We ran DFT-HSE06 on CsInSe3 (Cc, no. 9) and found that its mean In-site bond distance (CN = 4) is 2.595 Å.
We ran DFT-r2SCAN on In7AlAs2Sb6 (Pm) and found that its mean In-site bond distance (CN = 4) is 2.789 Å.